{"formula": "CuPt-ordered InGaP2", "sg": "R3m", "case": "+1.5% biaxial strain in the (0001) plane", "xc": "MACE-MPA-0 (machine-learned potential)", "strain-induced change in total energy [meV/atom]": 4.412, "mean in-plane stress σ∥ (positive = tensile) [GPa]": 1.953}
{"formula": "ordered In₀.₅Ga₀.₅Sb", "sg": "No. 156", "case": "(10-10) in-plane biaxial strain of -1.2%", "xc": "DFT-LDA", "strain-induced change in total energy [meV/atom]": 2.851, "mean in-plane stress σ∥ (positive = tensile) [GPa]": -1.260}
{"formula": "ordered Cd₀.₅Zn₀.₅TiO₃", "sg": "No. 146", "case": "(0001) in-plane biaxial strain of -1%", "xc": "GGA-PBEsol", "strain-induced change in total energy [meV/atom]": 2.805, "mean in-plane stress σ∥ (positive = tensile) [GPa]": -3.837}
{"formula": "MnNi₃O₄", "sg": "No. 10", "case": "ε_biax = +2% in the (001) plane, all other strains zero", "xc": "SevenNet-l3i5 (machine-learned potential)", "strain-induced change in total energy [meV/atom]": 10.01, "mean in-plane stress σ∥ (positive = tensile) [GPa]": 7.756}
{"formula": "InGaS₃", "sg": "No. 12", "case": "(001) in-plane biaxial strain of -0.5%", "xc": "r²SCAN", "strain-induced change in total energy [meV/atom]": 0.566, "mean in-plane stress σ∥ (positive = tensile) [GPa]": -0.729}
{"formula": "FeCo2NiB4", "sg": "Pm", "case": "+1% uniaxial strain along [010]", "xc": "GGA-PBEsol", "strain-induced change in total energy [meV/atom]": 0.610, "uniaxial stress σ (positive in tension) [GPa]": 3.329}
{"formula": "ordered Sn₀.₃₁₂₅Ge₀.₀₆₂₅Si₀.₆₂₅", "sg": "No. 3", "case": "(100) in-plane biaxial strain of -1%", "xc": "GFN1-xTB (tight binding)", "strain-induced change in total energy [meV/atom]": 1.375, "mean in-plane stress σ∥ (positive = tensile) [GPa]": -0.908}
{"formula": "ordered Sc₀.₅In₀.₅N", "sg": "No. 156", "case": "(0001) in-plane biaxial strain of -0.75%", "xc": "r²SCAN", "strain-induced change in total energy [meV/atom]": 1.260, "mean in-plane stress σ∥ (positive = tensile) [GPa]": -1.685}
{"formula": "In3GaTeSe3", "sg": "Pm", "case": "-1.5% biaxial strain in the (001) plane", "xc": "PET-MAD-S 1.6+D3(BJ) (machine-learned potential)", "strain-induced change in total energy [meV/atom]": 3.477, "mean in-plane stress σ∥ (positive = tensile) [GPa]": -1.299}
{"formula": "IrMn", "sg": "No. 123", "case": "+3% [110] uniaxial strain", "xc": "MACE-MPA-0 (machine-learned potential)", "remark": "doubtful: it relaxed to a cell whose proportions differ from the given one's by over 8%", "strain-induced change in total energy [meV/atom]": 5.717, "uniaxial stress σ (positive in tension) [GPa]": 3.721}
{"formula": "titania-II", "case": "(010) in-plane biaxial strain of -1%", "xc": "PET-MAD-S 1.6+D3(BJ) (machine-learned potential)", "strain-induced change in total energy [meV/atom]": 2.190, "mean in-plane stress σ∥ (positive = tensile) [GPa]": -3.532}
{"formula": "ordered Ga₀.₅Al₀.₅", "sg": "No. 166", "case": "(10-10) in-plane biaxial strain of -3%", "xc": "DFT-LDA", "remark": "doubtful", "strain-induced change in total energy [meV/atom]": 4.268}
{"formula": "ordered Ge₀.₂Si₀.₈C", "sg": "No. 8", "case": "ε_biax = +4.5% in the (100) plane, all other strains zero", "xc": "r²SCAN", "remark": "doubtful", "strain-induced change in total energy [meV/atom]": 50.97}
{"formula": "HfTa₃C₄", "sg": "No. 221", "case": "(111) in-plane biaxial strain of +1%", "xc": "SevenNet-0 (machine-learned potential)", "strain-induced change in total energy [meV/atom]": 2.936, "mean in-plane stress σ∥ (positive = tensile) [GPa]": 4.074}
{"formula": "ordered YSc₀.₅In₀.₅N₂", "sg": "No. 12", "case": "-1.2% [001] uniaxial strain", "xc": "PET-MAD-S 1.6+D3(BJ) (machine-learned potential)", "strain-induced change in total energy [meV/atom]": 1.635, "uniaxial stress σ (positive in tension) [GPa]": -3.323}
{"formula": "AgIn", "sg": "No. 187", "case": "(11-20) in-plane biaxial strain of +2%", "xc": "GGA-PBEsol", "remark": "doubtful", "strain-induced change in total energy [meV/atom]": 1.038}
{"formula": "ordered CuIn₀.₅Ga₀.₅O₂", "sg": "No. 164", "case": "(10-10) in-plane biaxial strain of +1.6%", "xc": "GGA-PBE", "strain-induced change in total energy [meV/atom]": 5.405, "mean in-plane stress σ∥ (positive = tensile) [GPa]": 4.168}
{"formula": "ZrSnS4", "sg": "P2/m", "case": "+1% uniaxial strain along [001]", "xc": "PBE+D3(BJ)", "strain-induced change in total energy [meV/atom]": 0.639, "uniaxial stress σ (positive in tension) [GPa]": 0.960}
{"formula": "ScGa2AlO6", "sg": "Cm", "case": "+3% biaxial strain in the (001) plane", "xc": "MACE-MPA-0 (machine-learned potential)", "strain-induced change in total energy [meV/atom]": 19.07, "mean in-plane stress σ∥ (positive = tensile) [GPa]": 8.844}
{"formula": "ScGaAlN₃", "sg": "No. 44", "case": "(001) in-plane biaxial strain of +1%", "xc": "GGA-PBE", "strain-induced change in total energy [meV/atom]": 2.901, "mean in-plane stress σ∥ (positive = tensile) [GPa]": 4.728}
{"formula": "bismuth(III) telluride (Bi₂Te₃)", "case": "two-dimensional (2D) nanosheet, +0.5% in-plane biaxial strain", "xc": "GGA-PBEsol", "strain-induced change in total energy [meV/atom]": 0.339, "average in-plane stress σ2D (+ tensile, − compressive) [N/m]": 0.351}
{"formula": "2H delafossite copper indium oxide", "case": "(11-20) in-plane biaxial strain of -1.6%", "xc": "GGA-PBE", "strain-induced change in total energy [meV/atom]": 5.942, "mean in-plane stress σ∥ (positive = tensile) [GPa]": -4.057}
{"formula": "Sc4AlGaN6", "sg": "P4/nmm", "case": "-0.75% biaxial strain in the (100) plane", "xc": "PET-OMAD-S (machine-learned potential)", "strain-induced change in total energy [meV/atom]": 1.895, "mean in-plane stress σ∥ (positive = tensile) [GPa]": -3.828}
{"formula": "TiTaNb4N6", "sg": "P3m1", "case": "+6.75% shear strain between [0001] and [1-100]", "xc": "PET-OMat-S (machine-learned potential)", "strain-induced change in total energy [meV/atom]": 28.57, "σ_shear [GPa]": 12.59}